First-principles data

At the GGA-PBEsol level, La3TiO4Cl5 (space group Pnma, orthorhombic) (-3% (100) biaxial strain, out-of-plane dimension fixed) shows a m_e* of 1.96 m_0.

At the GGA-PBEsol level, Be3HgS4 (space group P-43m, cubic) shows a m_e* of 0.21 m_0.